Calculated properties

diamond (C), Al_C defect, sublattice concentration 1/32 / r²SCAN / unit cell dimension a 3.625 Å / average nearest-neighbor distance at the 4-coordinate dopant site 1.807 Å / relative change in mean atomic volume 5.816 %
magnesium antimonide (Mg3Sb2) (C2/m), v_Mg^{0} defect (6-fold site), in-plane strain: -2% biaxial, plane: (10-10), cell size: 30 atoms, μ_Mg at the Mg-rich limit / PET-OMat-S (machine-learned potential) / ΔE_f 1.46 eV
VIr3 intermetallic (I4/mmm), (100) facet, t_film = 9.5 Å / r²SCAN / calculated band-gap energy 0.00 eV
In6PSb5 (P-3m1), (10-10) facet, t_film = 7.3 Å / r²SCAN (remark: doubtful: it includes the strain energy of another functional's geometry) / surface energy per unit area 0.38 J m-2
hexagonal B2Nb, v_Nb^{0} defect, 24-atom supercell, Nb-rich conditions / SCAN (remark: doubtful: it includes the strain energy of another functional's geometry) / ΔE_f 1.75 eV
ilmenite-type AsLiO3 (R-3), Sn_As defect, sublattice concentration 1/8 / RPBE+D3 (remark: doubtful: it includes the strain energy of another functional's geometry) / ΔE_sub 1.28 eV
2H-SSeW, free-standing 2D crystal, 3 monolayers / PBE0@PBE (remark: doubtful) / IP 4.26 eV
niccolite (AsNi), (11-20) facet, t_film = 7.3 Å / GGA-PBE / surface energy per unit area 0.89 J m-2
CHfN2Zr2 (I4mm), (110) facet, t_film = 4.6 Å / GGA-PBE / work function Φ 2.61 eV
CPRbTi2 (P4mm) / GGA-PBE / calculated band-gap energy 0.00 eV
O4SiSn (C2221), v_Si^{0} defect, simulation box of 24 atoms / SCAN / net spin magnetic moment per cell 4 Bohr magnetons / largest local magnetic moment (spin contribution) 0.935 Bohr magnetons
TiSiC2 (P3m1), P substituting for C (site 6 of 6), 1 in 18 / GGA-PBE (remark: doubtful) / net spin magnetic moment per cell 0.000 Bohr magnetons / largest local magnetic moment (spin contribution) 0.000 Bohr magnetons